First-principles data

Formula  Space group  Method  Remark  Energy per atom referenced to the C2/m structure [meV/atom]
SbSe2  Pa-3, #205  DFT-LDA  doubtful: it includes the strain energy of another functional's geometry  188.5